formula	space group	case	method	result
hexagonal ThRu3Si2	P6/mmm	-	r²SCAN	mean absorption of a small sphere in water from 700 to 1350 nm 4.5 μm² per μm³; mean absorption of a small sphere in water from 400 to 700 nm 15.4 μm² per μm³
cubic Li2PtGa	F-43m	-	r²SCAN	mean absorption of a small sphere in water from 700 to 1350 nm 2.2 μm² per μm³; mean absorption of a small sphere in water from 400 to 700 nm 34.0 μm² per μm³
rhombohedral AuGa9	R32	-	r²SCAN	mean absorption of a small sphere in water from 700 to 1350 nm 1.6 μm² per μm³; mean absorption of a small sphere in water from 400 to 700 nm 6.6 μm² per μm³
cubic LiNiIn2	Fm-3m	-	r²SCAN	mean absorption of a small sphere in water from 700 to 1350 nm 8.0 μm² per μm³; mean absorption of a small sphere in water from 400 to 700 nm 13.9 μm² per μm³
tetragonal SrMg2Pt2	I4/mmm	-	r²SCAN	mean absorption of a small sphere in water from 700 to 1350 nm 8.0 μm² per μm³; mean absorption of a small sphere in water from 400 to 700 nm 19.8 μm² per μm³
orthorhombic LuNiGa2	Cmcm	-	r²SCAN	mean absorption of a small sphere in water from 700 to 1350 nm 5.2 μm² per μm³; mean absorption of a small sphere in water from 400 to 700 nm 15.7 μm² per μm³
monoclinic Ca2Pt2Ga	C2/c	-	r²SCAN	mean absorption of a small sphere in water from 700 to 1350 nm 5.3 μm² per μm³; mean absorption of a small sphere in water from 400 to 700 nm 20.8 μm² per μm³
trigonal Nb2In7C	P-3m1	-	r²SCAN	mean absorption of a small sphere in water from 700 to 1350 nm 1.7 μm² per μm³; mean absorption of a small sphere in water from 400 to 700 nm 6.9 μm² per μm³
CaIn6Sn	Fm-3m	-	r²SCAN	mean absorption of a small sphere in water from 700 to 1350 nm 1.3 μm² per μm³; mean absorption of a small sphere in water from 400 to 700 nm 5.3 μm² per μm³
cubic NiAs2	Fm-3m	wavelength: 633, thickness: 10	PBEsol	mean absorption of a small sphere in water from 700 to 1350 nm 3.7 μm² per μm³; mean ε2 of the transitions between bands from 800 to 2500 nm 59.6
trigonal Mg3NiPt2Sn3	P3m1	-	r²SCAN	mean absorption of a small sphere in water from 700 to 1350 nm 3.0 μm² per μm³; mean absorption of a small sphere in water from 400 to 700 nm 35.7 μm² per μm³
CoNi3P12	R-3	-	r²SCAN	mean absorption of a small sphere in water from 700 to 1350 nm 5.4 μm² per μm³; mean absorption of a small sphere in water from 400 to 700 nm 7.9 μm² per μm³
monoclinic Ca3NiPd	C2/m	-	r²SCAN	mean absorption of a small sphere in water from 700 to 1350 nm 7.3 μm² per μm³; mean absorption of a small sphere in water from 400 to 700 nm 28.9 μm² per μm³
orthorhombic LuNiIn4	Cmcm	-	r²SCAN	mean absorption of a small sphere in water from 700 to 1350 nm 3.6 μm² per μm³; mean absorption of a small sphere in water from 400 to 700 nm 11.3 μm² per μm³
h-ZrRuP	-	-	r²SCAN	mean absorption of a small sphere in water from 700 to 1350 nm 4.3 μm² per μm³; mean absorption of a small sphere in water from 400 to 700 nm 10.1 μm² per μm³
BaMg2Pd	Cmcm	-	r²SCAN	mean absorption of a small sphere in water from 700 to 1350 nm 6.3 μm² per μm³; mean absorption of a small sphere in water from 400 to 700 nm 28.1 μm² per μm³
rhombohedral Pd2SnTe3Se3	R3	-	r²SCAN+rVV10	mean absorption of a small sphere in water from 700 to 1350 nm 3.0 μm² per μm³; mean absorption of a small sphere in water from 400 to 700 nm 16.1 μm² per μm³
rhombohedral Cd7Sb2	R-3m	-	r²SCAN+rVV10	mean absorption of a small sphere in water from 700 to 1350 nm 1.9 μm² per μm³; mean absorption of a small sphere in water from 400 to 700 nm 8.4 μm² per μm³
rhombohedral Ir3Pd3Pt4H2	R-3m	-	r²SCAN	mean absorption of a small sphere in water from 700 to 1350 nm 1.9 μm² per μm³; mean absorption of a small sphere in water from 400 to 700 nm 11.4 μm² per μm³
monoclinic Y6Se5	C2/m	wavelength: 633, thickness: 10	PBEsol	mean absorption of a small sphere in water from 700 to 1350 nm 5.8 μm² per μm³; mean ε2 of the transitions between bands from 800 to 2500 nm 39.7
Sr2Pt	Pnma	-	r²SCAN	mean absorption of a small sphere in water from 700 to 1350 nm 5.7 μm² per μm³; mean absorption of a small sphere in water from 400 to 700 nm 32.7 μm² per μm³
BaRhInSn2	I4mm	-	r²SCAN	mean absorption of a small sphere in water from 700 to 1350 nm 5.3 μm² per μm³; mean absorption of a small sphere in water from 400 to 700 nm 20.7 μm² per μm³
RuPdAl2	Fm-3m	-	r²SCAN	mean absorption of a small sphere in water from 700 to 1350 nm 6.9 μm² per μm³; mean absorption of a small sphere in water from 400 to 700 nm 19.9 μm² per μm³
orthorhombic ScNiSi3	Cmmm	-	r²SCAN	mean absorption of a small sphere in water from 700 to 1350 nm 5.0 μm² per μm³; mean absorption of a small sphere in water from 400 to 700 nm 11.6 μm² per μm³